According to r²SCAN, an O atom (bonded to 1 In and 3 Zn; 3.32 Å from the defect) at an O vacancy holding one H (charge +1; as H on metal; the missing O was bonded to 1 In and 2 Zn; nearest metals Zn at 1.7 Å, Zn at 1.9 Å, In at 2.2 Å, Zn at 3.3 Å and Zn at 3.5 Å) in amorphous oxide of In and Zn in the atomic ratio 1:1 (remark: such values missed their lab check; a learned potential made the glass; the sign means little, as η is near 1) has a nuclear quadrupole coupling constant C_Q of ¹⁷O of -2.26 MHz and an asymmetry parameter η of the electric field gradient tensor of 0.94. At the HSE06-D3(BJ)//r²SCAN+rVV10 level, the etch step (*Ge)Si(OH)3 + HCl(g) → *GeH + SiCl(OH)3(g) (HCl breaking the last Si-Ge back bond) on Ge(111), with one H on each top Ge atom (1.25 nm² cell) (remark: not checked against measurements) shows a binding energy of the reactant to the surface (negative if bound) of -0.39 eV, a ΣE(isolated products) − ΣE(isolated reactants) of -0.44 eV, a relative energy of the adsorbed product state (separated reactants = 0) of -0.81 eV and a desorption energy of the gas-phase product of 0.37 eV. According to r²SCAN, the Si_{Al}-Ga_{Al} associate in aluminum nitride (charge +1, atom: Ga with 4 N at 1.93 to 2.00 Å, part of the defect) has a QTAIM atomic charge of Ga in the ground state of 1.60 e. According to r²SCAN+rVV10, Hf(NEtMe)4 adsorbed on hydroxylated bixbyite In2O3(111), with 3.4 bridging OH per nm² (coverage 0.56 per nm², reacted: HfC12H33N4 (with H from the surface, on O)) (remark: not checked against measurements; other products may be lower) has a reactive adsorption energy from the gas (negative if exothermic) of -2.21 eV. At the rev-vdW-DF2 level, the band of the C-C stretch of CH3 bonded to C (one mode per cell) at the reacting site before the step Et* → CH2=CH2* + H* (earlier: Et is adsorbed alone) on bare Ru(0001) surface (1.0 nm² cell) shows a mean bond length ⟨r⟩ of the stretching bonds of 1.542 Å. At the HSE06 at r²SCAN's lattice level, the H_{i}-La_{Hf} associate in monoclinic hafnia (space group P2_1/c) (charge -2, C1 symmetry) shows a mean H–Hf distance over 2 neighbors of the defect H atom in a 96-site cell with one k-point of 2.081 Å. According to r²SCAN, an O atom (bonded to 1 In, 1 Ga and 1 Zn; 3.62 Å from the defect) at interstitial H (charge +1; as a hydroxyl; nearest metals Ga at 2.4 Å, Zn at 2.5 Å, In at 2.9 Å, Zn at 3.0 Å and Ga at 3.3 Å) in melt-quenched amorphous InGaZnO4 (quench rate 3 K/ps) (remark: such values missed their lab check; a learned potential made the glass) has a nuclear quadrupole coupling constant C_Q of ¹⁷O of 5.97 MHz and an asymmetry parameter η of the electric field gradient tensor of 0.35. At the G0W0@ωB97X-D3(BJ)//ωB97X-D3(BJ) level, gaseous Ti(NEtMe)4 (name: tetrakis(ethylmethylamido)titanium) (remark: not checked against measurements) shows an ionisation energy of occupied level 7, counted from the highest, degenerate levels grouped of 12.8 eV, an ionisation energy of occupied level 8, counted from the highest, degenerate levels grouped of 13.6 eV, an ionisation energy of occupied level 9, counted from the highest, degenerate levels grouped of 13.6 eV, an ionisation energy of occupied level 10, counted from the highest, degenerate levels grouped of 14.5 eV, an ionisation energy of occupied level 11, counted from the highest, degenerate levels grouped of 15.3 eV and an ionisation energy of occupied level 12, counted from the highest, degenerate levels grouped of 15.7 eV.